r2SCAN+rVV10 predicts that the band of the Si-O stretch of OH bonded to Si (mixed with the bend of OH bonded to Si; motion of the slab's own bonds; the lower in wavenumber of 2 such; 3 modes per cell) at the reacting site before the step O-H* + Hf(MeCp)2Me(OMe) → O-Hf(MeCp)2Me* + MeOH on (101)-oriented alpha-cristobalite SiO2 with 4.9 Q3 Si-OH surface sites per nm² (supercell cross-section 1.6 nm²) has an average length of the bonds undergoing the stretching vibration of 1.630 Å, an interatomic force constant along the bond axis, from the Cartesian Hessian of 26.3 eV/Å² and a relative weight of the specified vibration in the band of 52 %.